Calculated properties

equilibrium C2H7O7P2⁻(aq) ⇌ C2H6O7P2²⁻(aq) + H⁺(aq), ligand, in any protonation state: 1-hydroxyethane-1,1-diphosphonate by r2SCAN-D4/SMD//B3LYP-D4 with 12 explicit outer waters (remark: the method's mean absolute error on like measurements is 2.0 log units) → acid dissociation constant (pKa) at 25 °C 0.1
conversion of CH3C(O)OOH and SiH(OH)(SiH3)(SnH3) to CH3COOH and Si(OH)2(SiH3)(SnH3) in an aqueous medium, undissociated molecules at 1 mol/L in pure water, no explicit solvent by DLPNO-CCSD(T)/CBS//B3LYP-D4 plus ωB97M-V/SMD solvation (remark: checked against only a few measurements) → ΔG_rxn at 25 °C -442.7 kJ/mol
reaction Ta((CH3)3CN)(N(CH3)2)3(NH3)* → Ta((CH3)3CN)(N(CH3)2)3* + NH3* on N-terminated ε-TaN(10-11) by RPBE//rev-vdW-DF2 (remark: this method puts whole depositions too far uphill) → reaction energy E_rxn, non-interacting separate adsorbates -1.78 eV
monoclinic HfO2(001) film on an amorphous SiO2 substrate, Hf atom (bonded to 7 O at 2.05 to 2.23 Å; 6.3 Å into the monoclinic HfO2 from the interface) in a stack by r2SCAN ΔSCF on HSE06 geometries (remark: atoms' shifts narrowly missed their lab check; one small model of the interface; the frozen core made Hf's shifts 21% too large in test molecules) → Hf 4f core-electron binding energy (CEBE) minus its mean inside the monoclinic HfO2 -0.08 eV
dissociative (e,2e) reaction of gas-phase ScH2 leading to neutral ScH and the H⁺ ion by B2GP-PLYP-D3(BJ)//ωB97X-D3(BJ) (remark: not checked against measurements; a ground state's spin is unsure) → thermodynamic threshold energy at 0 K 16.30 eV
gas-phase insertion pathway from SiBr4 + SiCl2 to SiBr3SiBrCl2 by CCSD(T)//ωB97X-D3(BJ) (remark: the same calculation in ωB97M-V missed its lab check on activation energies; its basis overbinds saddles with such heavy atoms, so the barrier is probably too low) → H(TS) − H(separated reactants) at 298 K on the singlet (S = 0) surface 45.1 kJ/mol
H-terminated Si(001)-2×1 (except at the reaction site), reaction F* + H* → HF(g) (recombinative desorption) at the two atoms of one dimer (Si-F and Ge-H), 2.36 nm² cell by transition-state theory on r2SCAN+rVV10 (remark: this method missed its lab check on barriers; the products lie above the transition state) → log10 of the barrier-crossing rate constant (k in s⁻¹) at 400 °C -5.7, log10 of the barrier-crossing rate constant (k in s⁻¹) at 600 °C -1.4, log10 of the barrier-crossing rate constant (k in s⁻¹) at 800 °C 1.4, log10 of the barrier-crossing rate constant (k in s⁻¹) at 1000 °C 3.2
the reaction cyclo[CH(SiH2)CHCHCHCH]* → (Cp)* + SiH2* on Ni/Si-terminated NiSi(111) by r2SCAN+rVV10//rev-vdW-DF2 (remark: the same calculation in rev-vdW-DF2 missed its lab check; further bonds break past the saddle) → Ea from the adsorbed reactant 0.41 eV
reaction Ti(C6H6)2(g) + 9/2 [AlH(CH3)2]2(g) → Al3Ti(s) + 6 Al(CH3)3(g) + 2 C6H6(g) + 9/2 H2(g) by ωB97M-V with measured sublimation enthalpies and rev-vdW-DF2's formation energy of the solid (remark: this method missed its lab check) → heat of reaction at 298 K (ΔH) 0.44 eV
AlIr in Pm-3m, freestanding (110) thin film (t = 1.06 nm), 5 atomic layers, with 7.9 Cl atoms/nm² adsorbed in an ordered layer on the top face, 300 K, current along [001] by r2SCAN (remark: not checked against measurements; the adsorbed atoms are so close that they probably repel and overlap) → ballistic conductance per unit width G/W 9.05 G₀/nm, conductance per unit cross-section in the ballistic limit 0.662 ×10¹⁵ S/m², (G_bal/A)/(G_bal/A)_bulk 2.05, fraction of bulk conductivity at the same constant scattering time 1.91, ballistic conductance normalized to the clean-film value in the same crystallographic direction 0.838
electron-impact dissociative attachment of TaF3Cl2 gas forming TaF2Cl2 and F⁻ by ωB97M-V//ωB97X-D3(BJ) (remark: not checked against measurements) → thermodynamic threshold energy at 0 K 2.32 eV
gas-phase reaction Si(nBu)(NMe2)3 → SiH(NMe2)3 + C4H8, C4H8: 1-butene by r2SCAN-D4//PBE0-D3(BJ) (remark: not checked against measurements) → single-step barrier height in enthalpy at 298 K 320.1 kJ/mol
excess Mo atom in non-crystalline Zr41Si11N48, relaxed from the largest voids, mean over sites by RPBE on r2SCAN geometries (remark: not checked against measurements; a learned potential made the glass; the glass settled further at some sites) → solution energy relative to bulk Mo 1.27 eV
YCl2 + SiH3 dissociation channel of the isolated Y(SiH3)Cl2 molecule by PBE0-D3(BJ)//ωB97X-D3(BJ) (remark: not checked against measurements) → bond dissociation energy at 0 K 2.39 eV
amorphous Si40O70 (SiOₓ, x = 1.75), reaction Si-O + NH3 → Si-NH2 + H-O of one molecule with one Si-O bond, at one 1.63 Å bond picked as typical, with the attacked Si bonded to 3 O and 1 Si, and the leaving O to 2 Si at an angle of 147° to the bond, with the molecule beside it, before it reacts by r2SCAN+rVV10 (remark: the glass is a bond-switching model; other bonds change too) → internuclear distance r between the attacked silicon and the leaving oxygen 1.63 Å, separation between the Si under attack and the incoming molecule's N 3.88 Å, internuclear distance r from the transferred H to the N of the attacking molecule 1.03 Å, distance d(O–H) between the leaving and transferred atoms 3.16 Å
clean (110) surface of molybdenum, reaction MoO2Cl2 → MoO2Cl* + Cl* at a full inhibitor layer of thiophene (bound by thiophene → C4H4S*; 2.6 per nm²), less one molecule per cell,, 1.54 nm² cell, gas at 10 Pa by transition-state theory on r2SCAN+rVV10 (remark: not checked against measurements; the product can fall back, so it assumes a further step that takes 1 s; with estimated vibrations) → log10 of the net rate per site in s⁻¹ at 250 °C, ignoring competing reactions -5.0, log10 of the net rate per site in s⁻¹ at 400 °C, ignoring competing reactions -3.9, log10 of the net rate per site in s⁻¹ at 550 °C, ignoring competing reactions -3.2